## monoclinic zirconium(IV) oxide (space group P21/c), point defect Ga_Zr, M_tot = 3 μ_B at q = +2, M_tot = 2 μ_B at q = +1
HISS results
remark: the same atoms are lower as another defect; such values missed their lab check
vertical luminescence energy for conduction-band electron capture, initial defect charge +2: 3.98 eV

## rutile titanium(IV) oxide (space group P42/mnm), point defect Re_Ti, N↑ − N↓ equivalent to 1 μB at q = +2 and 2 μB at q = +1, higher-lying local minimum at q = +1
HISS results
remark: depends on the cell's size; such values missed their lab check
vertical luminescence energy for conduction-band electron capture, initial defect charge +2: 0.71 eV
vertical optical ionization energy, electron to the conduction band, initial charge state +1: 2.67 eV

## diamond cubic Si (space group Fd-3m), Au on Si's site next to Ga on Si's site, net spin 1 μB at charge +1 and 2 μB at charge 0
r2SCAN results
remark: the spin is unsure; such energies were too low in their lab check
vertical luminescence energy for conduction-band electron capture, initial defect charge +1: 0.64 eV
vertical optical ionization energy, electron to the conduction band, initial charge state 0: 0.70 eV
photon energy of vertical emission on hole capture at charge 0, if radiative: 0.07 eV
vertical excitation energy from the VBM to the defect level, initial charge state +1: 0.14 eV

## α-aluminum(III) oxide (space group R-3c), point defect Li_Al, M_tot = 0 μ_B at q = 0, M_tot = 1 μ_B at q = -1
r2SCAN results
remark: the spin is unsure; less sure for a partly filled level; such energies were too low in their lab check
vertical luminescence energy for conduction-band electron capture, initial defect charge 0: 2.05 eV
vertical excitation energy from the VBM to the defect level, initial charge state 0: 5.10 eV

## baddeleyite-type hafnium(IV) oxide, point defect Ni_i, M_tot = 0 μ_B at q = 0, M_tot = 1 μ_B at q = -1
r2SCAN results
remark: one charge is never the lowest (negative U); one charge would lose its carrier to a band; the host also self-traps holes; such energies were too low in their lab check
photon energy of vertical emission on hole capture at charge -1, if radiative: 3.57 eV

## β-Si3N4 (space group P63/m), O on N's site next to a vacancy of N, on the N site with 3 Si neighbours at a mean 1.73 Å and the N site with 3 Si neighbours at a mean 1.74 Å, net spin 0 μB at charge 0 and 1 μB at charge -1, in a metastable form at charge -1
HSE06 results
remark: such energies were too low in their lab check
vertical luminescence energy for conduction-band electron capture, initial defect charge 0: 0.36 eV
vertical optical ionization energy, electron to the conduction band, initial charge state -1: 2.26 eV
photon energy of vertical emission on hole capture at charge -1, if radiative: 3.50 eV
vertical excitation energy from the VBM to the defect level, initial charge state 0: 5.41 eV

## GaN (gallium mononitride), O_N–H_i pair, N↑ − N↓ equivalent to 1 μB at q = +1 and 0 μB at q = 0, higher-lying local minimum at q = +1
r2SCAN results
remark: one charge is never the lowest (negative U); the pair isn't bound at some charges; such energies were too low in their lab check
vertical luminescence energy for conduction-band electron capture, initial defect charge +1: 0.67 eV
vertical excitation energy from the VBM to the defect level, initial charge state +1: 1.70 eV